InNbO3 in No. 148 / DFT (r2SCAN) / volume per atom: 17.7 Å3/atom
FeIrO4 in No. 65 / r²SCAN+U / density: 8.14 g/cm3 / energy relative to the most stable decomposition products: -7 meV per atom / density of states at the Fermi level: 0.10 per eV per atom